Calculated properties

CH3C(C)OH adsorbed on Ir(100) by RPBE//rev-vdW-DF2 (remark: the same calculation in rev-vdW-DF2 missed its lab check) → E_form (ref. CH4(g), H2O(g), H2(g)) 3.19 eV